Calculations on a zinc blende InP(110) slab (8.3 Å thick layer) with DFT (PBEsol) yield an electron affinity χ of 3.96 eV. Experimentally, the (110) surface of InP (F-43m) has an electron affinity of 4.38 eV (single crystal, (110) face, photoelectric threshold minus gap).
Calculations on a (11-20) slab of PbSn2Se3 (lead tin selenide) (#164) (4.2 Å thick layer) with DFT (r2SCAN) yield an electron affinity χ of 3.40 eV.
With DFT (r2SCAN), we obtain for the (10-10) surface of SnGe (P63mc) (3.7 Å film, hydrogen-capped) an electron affinity χ of 3.40 eV.
Calculations on a (001)-cut slab of RbBr (rubidium bromide) (~10 Å thick, outermost Rb replaced by Cs) with vdW-DF-C09 yield an electron affinity χ of 0.37 eV.